Formula  Space group  Case  Functional  Remark  Result
Cu  Fm-3m, No. 225  cleavage fracture on a (100) plane decorated with Sb_Cu substitutional defects, 3.92 Sb atoms/nm² (1 per 4 primitive surface cells), charge-neutral supercell, cleaved between atomic layers 1.79 Å apart  DFT (r2SCAN)  -  unrelaxed E_sep (opening δ = 2.2 Å) 2.357 J m-2; unrelaxed cleavage energy at full separation 2.603 J m-2
Si  Fd-3m  cleavage through a sheet of Ga on Si sites in the (111) plane, 1.95 Ga per nm² or 1 per 4 primitive cells of the plane, neutral cell, cut between atomic planes 2.36 Å apart  DFT (r2SCAN)  -  unrelaxed E_sep (opening δ = 0.25 Å) 0.239 J m-2; unrelaxed E_sep (opening δ = 0.45 Å) 0.615 J m-2; unrelaxed E_sep (opening δ = 0.6 Å) 0.930 J m-2; unrelaxed E_sep (opening δ = 0.65 Å) 1.036 J m-2; unrelaxed E_sep (opening δ = 0.9 Å) 1.546 J m-2; unrelaxed E_sep (opening δ = 1.4 Å) 2.385 J m-2
SiC  F-43m, No. 216  (111) cleavage, split across an interplanar gap of 1.89 Å, exposing silicon on one face and carbon on the opposite face  DFT (r2SCAN)  may depend on the slab's thickness  unrelaxed cleavage energy at full separation 7.482 J m-2
MoSi2  I4/mmm  cleavage on the (103) plane, C11b structure, cut between atomic planes 2.00 Å apart, with Mo and Si outermost on both sides  DFT (r2SCAN)  r2SCAN probably overstates the clean faces' magnetism  unrelaxed E_sep (opening δ = 1.05 Å) 3.577 J m-2; unrelaxed E_sep (opening δ = 1.4 Å) 4.271 J m-2; unrelaxed E_sep (opening δ = 1.9 Å) 4.697 J m-2; unrelaxed E_sep (opening δ = 2.6 Å) 4.925 J m-2; unrelaxed E_sep (opening δ = 3.6 Å) 5.036 J m-2; unrelaxed cleavage energy at full separation 5.076 J m-2